## cubic Cu (space group Fm-3m), atomic chlorine adsorbed on the (111) surface, unreconstructed (332) vicinal face with 11.7 Å terraces, close-packed B ledges (triangular microfacets) decorated with one chlorine atom per 7.6 Å, each attached to 2 Cu of the ledge's top edge
RPBE on rescaled PBEsol geometries results
remark: not checked against measurements
energy relative to the most stable terrace site: -0.35 eV